Simulation summary

Within DFT (r2SCAN), a neutral V_F center in LiBrF4 in No. 82 (48-atom host supercell) is found to have a total magnetic moment per cell of 1 Bohr magnetons and a largest local spin magnetic moment μ_spin of 0.352 Bohr magnetons.
Within DFT (LDA), a neutral P vacancy in InPO4 in I41/amd (36-atom cell) is found to have a total magnetic moment per cell of 1 Bohr magnetons and a largest local spin magnetic moment μ_spin of 0.570 Bohr magnetons.
The (0001) face of Au2CuZn4 in No. 166 (slab thickness = 13.6 Å) was studied in HSEsol, where its electronic density of states near the Fermi level (within about 0.2 eV) equals 0.218 states/eV per atom.
A neutral S_P center in a sheet of AuPS2 (relative to the pure elements, supercell of 32 atoms) was studied in hybrid DFT (HSE06) (remark: doubtful: it includes the strain energy of another functional's geometry), where its ΔEf equals 2.42 eV.